Computed values

[r2SCAN meta-GGA] Dion–Jacobson layered perovskite Nb2LaCsO7: bulk modulus B0 = 83 GPa
[r2SCAN meta-GGA] V5NbGe2C (space group Amm2, #38): bulk modulus B0 = 192 GPa
[r2SCAN meta-GGA] Ga7Li2 (space group C2/m, #12): bulk modulus B0 = 54 GPa
[r²SCAN+rVV10] Tl4HgTeSe2 (space group Ibam): bulk modulus B0 = 27 GPa
[r2SCAN meta-GGA] Rh3P2 (space group P-4m2, #115): bulk modulus B0 = 222 GPa
[r2SCAN meta-GGA] monoclinic wolframite scandium niobate: bulk modulus B0 = 180 GPa
[r²SCAN+rVV10] BiTlMg (space group Pnma, #62): bulk modulus B0 = 35 GPa
[r2SCAN meta-GGA] Pd2Rh2V (space group Cmmm, #65): bulk modulus B0 = 224 GPa
[r2SCAN meta-GGA] Ta3Re (space group Fm-3m): bulk modulus B0 = 250 GPa
[r²SCAN+rVV10] TlHgCl3 (space group P3121): bulk modulus B0 = 16 GPa
[r²SCAN+rVV10] CuSiO2F2 (space group Cmcm, #63): bulk modulus B0 = 72 GPa
[DFT (PBE)] W2Ho3B10 (space group C2/m, #12): bulk modulus B0 = 227 GPa